DFT results

* Sr2Ir3AuGa4 (space group #21), Pb_Ga defect (site 1 of 3), 1 in 12: r2SCAN meta-GGA density of states within about 0.4 eV of the Fermi energy 0.453 states/eV per atom
* CaBiO2I (space group #63), N_O defect, 1 in 12: r2SCAN meta-GGA net spin magnetization integrated over the cell 1 Bohr magnetons, largest on-site spin moment 0.684 Bohr magnetons
* Ti3RuCoCu (space group P4mm), W substituting for Ti (next to 4 Co, 4 Ru and 6 Ti), 1 in 12: DFT (PBEsol) a 3.015 Å, c lattice constant 8.975 Å, mean dopant-site bond length (CN = 14) 2.790 Å, change in average atomic volume 0.085 %
* Li2CdSiS3Te (space group Cm): DFT (PBEsol) atomic volume 22.2 Å³ per atom
* FeAlGe (space group P42/mmc), Ga substituting for Al, 25% Ga: HSE06 hybrid DFT density of states within about 0.4 eV of the Fermi energy 0.368 states/eV per atom
* La3AuZn2, thin (110)-oriented layer, about 8 Å thick, with Hg for the outermost Au: mBEEF work function φ 3.30 eV
* IrNi4Zn5 (space group #123), (110) face, 8.3 Å film: BEEF-vdW (remark: doubtful) density of states within about 0.2 eV of the Fermi energy 0.556 states/eV per atom
* SeS (space group #19), As_S defect (site 2 of 2), 1 in 16: optB88-vdW net spin magnetization integrated over the cell 1 Bohr magnetons, largest on-site spin moment 0.233 Bohr magnetons